First-principles data

* a-In–Ga–Zn–O with cation ratio In:Ga:Zn = 1:2:1, O atom (bonded to 2 In and 1 Ga; 3.58 Å from the defect) at interstitial H (charge -1; as H on metal; nearest metals Zn at 1.7 Å, Ga at 1.9 Å, Zn at 2.6 Å, Ga at 2.9 Å and In at 3.0 Å): r2SCAN (remark: not checked against measurements; a learned potential made the glass; usually not the lowest form at this charge; includes a lasting rearrangement of the glass; without the cell's charged background, about 0.2 eV higher per unit of positive charge; with the core hole its sign may differ) O 1s binding energy shift in the initial-state approximation, relative to the O mean in the pristine film -0.63 eV, initial-state oxygen 1s core-electron binding energy minus that of the same atom without the defect -0.51 eV
* a-In–Ga–Zn–O with cation ratio In:Ga:Zn = 2:1:2, In atom (neighbours O at 2.09, 2.12, 2.13, 2.18, 2.18 and 2.26 Å; nearest metal Ga at 2.89 Å; 6.94 Å from the defect) at an O vacancy holding one H (charge 0; as H on metal; the missing O was bonded to 2 In and 2 Zn; nearest metals Zn at 1.9 Å, In at 2.1 Å, In at 2.3 Å, Zn at 2.4 Å and Ga at 2.7 Å): LAK on r2SCAN geometries (remark: not checked against measurements; a learned potential made the glass; it may ionize in a larger cell; the isotropic part lacks core polarization; this form is never the stable one in HSE06) isotropic hyperfine constant A_iso of ¹¹⁵In 49.1 MHz, smallest-magnitude eigenvalue of the In-115 hyperfine matrix 48.7 MHz, ¹¹⁵In hyperfine coupling tensor principal component (intermediate in magnitude) 48.8 MHz, principal value of A(¹¹⁵In) with the largest magnitude 50.0 MHz